Computed values

reaction in which H2O2 in water oxidizes the silicon–germanium bond of the SiGe model cluster SiH2F-GeH3, 3 extra explicit H2O, [etchant] = 1 M, multistep oxidation pathway / PBE0-D3(BJ)/SMD//B3LYP-D4 (remark: this method missed its lab check; ωB97M-V's barriers for Ge and SiGe are far above those from measured etch rates) / Gibbs free energy barrier at 25 °C (largest rise from the reactants or any preceding minimum) 67.2 kJ/mol / log10(k_Eyring/s⁻¹) per bond at 25 °C with 1 mol/L etchant 1.0
WI/t-WSi2(112) (Si-terminated) / rev-vdW-DF2 / shortest interfacial W–Si bond, adsorbate W to surface Si 2.49 Å / shortest tungsten-tungsten bond from adsorbate to surface 3.22 Å / r(W–I) within the adsorbate 2.62 Å
InGaZnO4 (amorphous, quench rate = 3 K/ps), Ga atom (bonded to 4 O at 1.80 to 1.89 Å), melt-quench model no. 5, without defects / LAK on r2SCAN geometries (remark: such values missed their lab check; a learned potential made the glass) / ⁷¹Ga quadrupolar coupling constant C_Q 16.4 MHz
interstitial B in the subsurface of Si-terminated TaSi2(10-12), 1.0 B nm⁻², minimum-energy site for 2.15 Å ≤ depth ≤ 4.3 Å / RPBE on rescaled rev-vdW-DF2 geometries (remark: the same calculation in rev-vdW-DF2 missed its lab check on pure metals) / incorporation energy of B with μ_B = E(BH3) − 3/2 E(H2) (gas-phase molecules, negative when exothermic) -0.03 eV / energy relative to adsorbed B 0.69 eV
amorphous Al2O3 with 7.2 OH per 100 Å² of surface, inhibitor layer of benzenethiol (bound by PhSH + OH* → C6H5S* + H2O), 1.11 nm² supercell / optB88-vdW//r2SCAN+rVV10 (remark: r2SCAN+rVV10 missed its lab check on layers' densities and losses; one patch of a glass that a learned potential made; the full layer is unfavourable at 200 °C and 100 Pa; the slab has a lower form) / saturated surface coverage, with filling stopped when sites run out or the energy gain per further molecule is more than 0.6 eV below that of the first 3.6 molecules per nm²
OSiO on the (10-15) surface of ruthenium / rev-vdW-DF2 (remark: this method missed its lab check) / formation energy relative to H2O(g), SiH4(g) and H2(g) -3.34 eV
gas-phase dissociative electron attachment e⁻ + GaMe2(NH2) → GaMe2 + NH2⁻ / B2GP-PLYP-D3(BJ)//ωB97X-D3(BJ) (remark: not checked against measurements) / thermochemical reaction threshold ΔE(0 K) 3.34 eV
gas-phase dissociative ionization e⁻ + Mo(NtBu)H2 → Mo(NtBu)H + H⁺ + 2 e⁻ / PBE0-D3(BJ)//ωB97X-D3(BJ) (remark: not checked against measurements) / thermochemical reaction threshold ΔE(0 K) 16.32 eV
cadmium–platinum neutral-atom pair in isolation, lowest electronic state found, head-on collision, vs. center-of-mass energy / scalar-relativistic CCSD(T) (remark: not checked against measurements; lacks spin-orbit coupling, which matters here) / internuclear separation at closest approach for E = 3 eV 1.927 Å / internuclear separation at closest approach for E = 10 eV 1.743 Å / internuclear separation at closest approach for E = 30 eV 1.523 Å / internuclear separation at closest approach for E = 100 eV 1.249 Å
amorphous SiO2 with 4.1×10¹⁴ OH/cm², reaction O-H* + O-AlEt2* → (O)2AlEt* + C2H6 (later ligand exchange; following O-H* + AlEt3 → O-AlEt2* + C2H6; the grafted Al is bonded to one O and one OH of the surface), 1.45 nm² surface cell / ωB97M-V//r2SCAN+rVV10 with a CCSD(T) cluster correction (remark: not checked against measurements; one patch of a glass that a learned potential made) / E_rxn to fully separated products -0.71 eV / reaction energy to the adsorbed products, before desorption -1.20 eV / ΔE_des of the gaseous product 0.49 eV
gaseous ZnCp2 / PBE0-D3(BJ) / permanent electric dipole moment 1.67 D / HOMO level -5.94 eV / calculated ΔE_HOMO-LUMO 5.37 eV / ZPVE 435.8 kJ/mol / molar entropy under standard conditions of pressure, 298 K 433 J/(mol K) / harmonic wavenumber of the strongest infrared band 810 cm-1
m-phase HfO2(010) film between TiN(001) contacts with 7.5 added oxygen atoms per square nanometer, O atom (bonded to 1 Si at 1.73 Å and 3 Hf at 2.26 to 2.27 Å; bonded to the added Si; 4.4 Å into the monoclinic HfO2(010) from the electrode's outer plane) at Si on Hf's site (3.4 Å into the monoclinic HfO2(010) from the electrode's outer plane) in a stack / LAK ΔSCF on r2SCAN geometries (remark: atoms' shifts narrowly missed their lab check; one small model of the interface; the oxide's binding energies are probably too high) / O 1s BE (vs. E_F, calibrated to one measured line) 531.75 eV
monoclinic hafnium dioxide, Mo at an interstitial site, +3 charge state, S = 1/2, symmetry close to C1 / DD-PBE0 on HSE06 geometries / combined contribution of all hafnium atoms to the net spin magnetisation 0.06 electrons / combined contribution of all molybdenum atoms to the net spin magnetisation 0.70 electrons / combined contribution of all oxygen atoms to the net spin magnetisation 0.24 electrons
gaseous PCl2Br, name: bromodichlorophosphine / binary-encounter-Bethe (BEB) theory on Hartree-Fock orbitals with an ωB97M-V threshold (remark: not checked against measurements) / total electron-impact ionization cross section at the peak 12.8 Å² / electron energy at the ionization cross section maximum 68 eV
adsorbate-free MgO(100), etch step *Mg + *OH + HBr(g) → *Mg-Br + H2O(g) (HBr turning OH into H2O; once the site has reacted with 1 HBr), 1.41 nm² surface cell / r2SCAN+rVV10 (remark: charges from the smooth valence density) / atoms-in-molecules charge on the reacting oxygen atom in the transition structure -1.45 e / atoms-in-molecules charge on the reacting bromine atom in the transition structure -0.57 e / atoms-in-molecules charge on the reacting hydrogen atom in the transition structure 0.41 e
β-Si3N4(0001) surface terminated with 6.0 Si-H and 6.0 NH groups per nm², reaction Si-H* + aniline → Si-NHPh* + H2, 10 Pa gas pressure, 1.50 nm² cell / transition-state theory on optB88-vdW//r2SCAN+rVV10 (remark: r2SCAN+rVV10 missed its lab check on sticking probabilities) / activation energy of the reaction from the adsorbed state, from the local Arrhenius slope at 250 °C 2.25 eV / log10[k(250 °C)/s⁻¹] for the adsorbed precursor state reacting -9.5 / log10 of the back-reaction rate constant in s⁻¹ at 250 °C -12.8 / log10 γ (γ = reaction probability per collision) at 250 °C -20.3